hexagonal MgTiO2 in P6_3/mmc, hexagonal
functional: DFT-r2SCAN
K_0: 209 GPa

cubic perovskite RbPaO3
functional: DFT-r2SCAN
K_0: 143 GPa

rhombohedral ScBe3AlC3 in R3m, rhombohedral
functional: DFT-r2SCAN
K_0: 187 GPa

tetragonal ZrGa2Al in I4/mmm, tetragonal
functional: DFT-r2SCAN
K_0: 108 GPa

tetragonal HfZr2Ga5Bi2 in I4/mmm, tetragonal
functional: DFT-r2SCAN
K_0: 96 GPa

TaON in Pnma
functional: DFT-r2SCAN
K_0: 347 GPa

orthorhombic CoRhO3 in Pna2_1, orthorhombic
functional: DFT-r2SCAN
K_0: 270 GPa

monoclinic ScBeAlC2 in P2/m, monoclinic
functional: DFT-r2SCAN
K_0: 183 GPa